Simulation summary

* orthorhombic PbBa₂ in Pnma, (001)-oriented surface, 10.6 Å film: HSE06 work function 2.28 eV
* Y5RhAu4 in P4/mmm, (110) surface, 10.0 Å film: PBEsol work function 3.37 eV
* GaZn₂Y₃, (110) thin film, about 8 Å thick, with Al for the outermost Ga: mBEEF work function 3.79 eV
* AgAuYMg, (110) thin film, about 7 Å thick, with Hg for the outermost Ag: HSE06 work function 3.52 eV